* C4IrZr6 [No. 63]: DFT (r2SCAN) real permittivity ε′ at 633 nm 0.84, imaginary relative permittivity (2nk) at 633 nm 14